First-principles data

According to r2SCAN+rVV10, HfSn4Se10 (P-3m1, trigonal) (+0.5% equibiaxial strain in (0001)) has a mean electron mass of 0.47 electron masses.

According to hybrid DFT (HSE06), 3C-AlN (at p = 9 GPa) has a mean electron mass of 0.36 electron masses.